Computed values

C₅H₄Br₁₃Cu₅N (space group #2) by r2SCAN+rVV10 -> nearest neighbours (N–H) 1.03 Å, nearest neighbours (H–C) 1.08 Å, nearest neighbours (C–C) 1.38 Å, nearest neighbours (C–Br) 1.87 Å, nearest neighbours (Cu–Br) 2.39 Å
Zr₄ZnC₃ (space group #194) by r2SCAN -> nearest neighbours (Zr–C) 2.26 Å, nearest neighbours (Zr–Zn) 3.01 Å
La₄NiCu₃ (space group #6) by r2SCAN -> nearest neighbours (Cu–Cu) 2.60 Å, nearest neighbours (Ni–Cu) 2.63 Å, nearest neighbours (La–Ni) 2.87 Å, nearest neighbours (La–Cu) 2.89 Å
Mg2Zr2Zn (space group I4/mmm) by r2SCAN -> nearest neighbours (Zr–Zn) 2.89 Å, nearest neighbours (Mg–Mg) 3.11 Å
Rb₃As₂Br₉ (space group #164) by r2SCAN+rVV10 -> nearest neighbours (As–Br) 2.50 Å, nearest neighbours (Rb–Br) 3.68 Å
TaP₂O₇ (space group #205) by r2SCAN -> nearest neighbours (P–O) 1.51 Å, nearest neighbours (Ta–O) 2.02 Å
CaMg₃Sn₂ (space group #12) by r2SCAN -> nearest neighbours (Mg–Sn) 2.77 Å, nearest neighbours (Ca–Sn) 3.41 Å
Ag₂Zn₃ (space group #71) by r2SCAN -> nearest neighbours (Ag–Zn) 2.72 Å, nearest neighbours (Zn–Zn) 2.72 Å